According to rev-vdW-DF2, CHCCCHC_ads on iridium (100) has a shortest bond from adsorbate C to surface Ir of 1.95 Å, a longest C-C bond length within the adsorbate of 1.46 Å and a C-H bond length within the adsorbate of 1.09 Å.